First-principles data

According to r²SCAN, V2CoOs (P4/mmm) has a computed energy gap of 0.0 eV.

At the r²SCAN+rVV10 level, Pna21 ZnGeN2(010) on Cmcm InPO4(011) shows an ideal work of separation of 1.20 J m⁻², a shortest interatomic distance across the interface of 1.88 Å and a dipole-induced potential shift at the interface of -0.453 eV.

In experiments on Pt on AlSb, the Schottky barrier for holes is 0.58 eV (p-type). According to r²SCAN+rVV10 with HSE06 band edges, Fm-3m Pt(111) on F-43m AlSb(111)A, fit 4 (remark: this method failed a lab check: a barrier's change between two metals on one substrate) has an n-type SBH of 1.07 eV and a p-type SBH of 0.483 eV.

At the r²SCAN level, LuB3 (Pmc21) shows an enthalpy of formation of -0.6 eV atom⁻¹.

At the r²SCAN with HSE06 band edges level, Gd₃Si₅ deposited on InGaAs₂ (110) (remark: this method failed a lab check: a barrier's change between two contacts on one III–V crystal; this method failed a lab check: a barrier's change between two nitrides or other such compounds on Si or Ge; 4f levels left out) shows an n-type SBH of -0.0499 eV and a p-type SBH of 0.569 eV.

At the r²SCAN+rVV10 with HSE06 band edges level, KBiS₂ (101̄1) (R3̄m) with a MgCl₂ (0001) (P3̄m1) overlayer shows a valence-band edge of the film above that of the substrate of -4.04 eV and a conduction-band edge of the film above that of the substrate of 1.27 eV.

At the r²SCAN+rVV10 level, AlN (101̄0) (P6₃mc)/GaN (101̄0) (P6₃mc) shows an ideal work of separation of 4.43 J m⁻², a shortest interatomic distance across the interface of 1.88 Å and a dipole-induced potential shift at the interface of -0.437 eV.

At the r²SCAN+rVV10 level, Ga₂Ti₄N (P4/mmm) (partner: MgO(001)) shows a W_adh with MgO(001) (DFT, r²SCAN+rVV10) of 2.41 J m⁻² and an adhesion-to-cohesion ratio for contact with MgO(001) at the r²SCAN-rVV10 level of 0.51.